Ba2TeSe (space group P4/mmm)
functional: PBE+D4
energy relative to the composition-weighted average of BaTe and BaSe in their Fm3̄m forms: 51.28 meV per atom